Calculated properties

crystal	method	remark	formation energy [eV per atom]	measured
β-silicon carbide	DFT-PBE	doubtful: it includes the strain energy of another functional's geometry	-0.27	formation enthalpy = -65.3 kJ/mol (cubic, beta, 298.15 K)